Within r²SCAN, SrZn₂InGa (I4mm) is found to have an elastic tensor component C11 of 107 GPa, an elastic tensor component C12 of 13.1 GPa, an elastic tensor component C13 of 39.5 GPa, an elastic tensor component C33 of 91.3 GPa, an elastic tensor component C44 of 22.8 GPa and an elastic tensor component C66 of 25.5 GPa.
K₂BiWO₄(PO₄) (Ibca) was studied in HSE06, where its calculated E_g (direct) equals 5.47 eV, its calculated band-gap energy (incl. SOC) equals 4.73 eV and its calculated direct gap E_g,dir with spin-orbit coupling included equals 4.81 eV.
Within r2SCAN+U, MoP₂O₇ (P2₁/c) is found to have a compression modulus of 83 GPa.
Fe2P-type Pt₂Ge was studied in r²SCAN, where its ε_2^inter(3 eV) equals 13 and its ε_2^inter(5 eV) equals 9.5.
Within r²SCAN, Ca₃ScHf₂P₆ (C2/m) is found to have a density of states at the Fermi energy including spin-orbit interaction of 0.21 per eV per atom and an E_coh (SOC) of 4.98 eV/atom.
CaPtGaSn (Amm2) was studied in r²SCAN, where its density of states at the Fermi energy including spin-orbit interaction equals 0.29 per eV per atom.
Within r2SCAN+rVV10, CaAl₂Se₄ (I422) is found to have an elastic tensor component C11 of 50.3 GPa, an elastic tensor component C12 of 33.7 GPa, an elastic tensor component C13 of 20.6 GPa, an elastic tensor component C33 of 124 GPa, an elastic tensor component C44 of 26.7 GPa and an elastic tensor component C66 of 23.1 GPa.
MgCo₄P₂ (P4₂/mnm) was studied in r²SCAN, where its hyperbolic bandwidth equals 0.00 eV and its mean imaginary dielectric constant ε₂ due to interband transitions at wavelengths of 800 to 2500 nm equals 44.
LaPtZnGa₂ (Imm2) was studied in r²SCAN, where its unscreened Drude ħω_p equals 5.07 eV, its smallest eigenvalue of the unscreened plasma frequency tensor equals 4.59 eV, its lowest bulk plasmon energy equals 13.59 eV, its plasmonic quality factor −ε_1/ε_2 at 633 nm equals 0.59, its solar absorptance α_s (opaque) equals 37 % and its VLT (10 nm film) equals 30 %.
KNaThF₆ (P-3) was studied in HSE06, where its calculated E_g (direct) equals 9.35 eV, its calculated band-gap energy (incl. SOC) equals 9.15 eV and its calculated direct gap E_g,dir with spin-orbit coupling included equals 9.18 eV.
Within r2SCAN+U, CaGa2MoO6 (C2/c) is found to have an elastic tensor component C11 of 222 GPa, an elastic tensor component C12 of 120 GPa, an elastic tensor component C13 of 115 GPa, an elastic tensor component C22 of 217 GPa, an elastic tensor component C23 of 117 GPa and an elastic tensor component C33 of 288 GPa.
Within r2SCAN+U shifted to the HSE06 gap, KMnGa₂(PO₄)₃·2H₂O (C2/c) is found to have an absorption threshold for vertical transitions at α = 1 μm⁻¹ of 6.41 eV, a calculated onset energy in excess of the band gap E_g of 1.59 eV, an absorption threshold for vertical transitions at α = 10 μm⁻¹ of 7.97 eV, an optical absorption coefficient for vertical transitions at a wavelength of 589 nm of 0.00 per μm and an ideal solar cell efficiency for a 0.5 μm thick absorber with direct absorption only of 0.0 %.
CBTS (P3₁21) was studied in r²SCAN, where its m_e* in the ab plane equals 0.18 m_0 and its m_e*[001] equals 0.20 m_0.
Within r2SCAN+rVV10, Mg₅SnBr₁₂ (C2/m) is found to have an avg. Bader charge (Mg) of 1.71 e, an avg. Bader charge (Sn) of 1.17 e and an avg. Bader charge (Br) of -0.81 e.
Within r2SCAN shifted to the HSE06 gap, Ta₃O₇F (Cmmm) is found to have a refractive index at 589 nm for light polarized along a of 2.08, a refractive index n_b at 589 nm of 2.08 and an index of refraction along c at a wavelength of 589 nm of 2.47.
Within HSE06, SbHCl₆ (P-1) is found to have a calculated bandgap energy of 3.25 eV.